First-principles data

Calculations on an ordered monolayer of the phosphonic acid C11H25O3P (R-PO(OH)2 → RPO3H* + ½ H2, R = undecyl) on clean Ni(111) single-crystal surface (3.21 molecules per nm², 1 per cell) with rev-vdW-DF2 (remark: not checked against measurements; uncertain by about 0.2 μB) yield a change in the ferromagnetic slab's spin magnetic moment on monolayer formation of 0.1 μB per molecule.